First-principles data

| Compound | Space group | Case | Method | Remark | Heat of formation [eV atom⁻¹] | observed |
|---|---|---|---|---|---|---|
| Ti2TaNbC3 | P21/m | 2 + 2 superlattice | DFT-PBEsol | - | -0.80 | - |
| InAu2Sb | Amm2 | - | WC | doubtful: it includes the strain energy of another functional's geometry | -0.15 | - |
| YLuAg2Te4 | P-3m1 | 2 + 2 superlattice | SCAN | doubtful: it includes the strain energy of another functional's geometry | -0.95 | - |
| PbTiS3 | Pm-3m | - | WC | doubtful: it includes the strain energy of another functional's geometry | -0.82 | - |
| TlSnBi | P3m1 | - | DFT-r2SCAN | - | 0.14 | - |
| 2H-WTe2 | - | - | r2SCAN+rVV10 | - | -0.08 | WTe2 (Pmn21): formation enthalpy = -38 kJ/mol (single crystal, 298.15 K, fluorine combustion calorimetry) |
| Sc2TaNbN4 | R3m | 1 + 1 superlattice | DFT (LDA) | doubtful: it includes the strain energy of another functional's geometry | -1.98 | - |
| Fe4Ti2SiGe | P4/mmm | 3 + 3 superlattice | DFT-HSE06 | - | -0.20 | - |
| AlB2-type YB2 | - | - | SCAN | doubtful: it includes the strain energy of another functional's geometry | -0.62 | - |
| Th2CuAgAsPO2 | Pm | 2 + 2 superlattice | DFT-PBEsol | - | -1.96 | - |
| La2Pd4Sb2AsP | P2_1/m | 2 + 2 superlattice | DFT-HSE06 | - | -1.14 | - |
| scheelite-type BaMoO4 | I41/a | - | DFT-r2SCAN | - | -2.80 | formation enthalpy = -1507.5 kJ/mol (298 K) |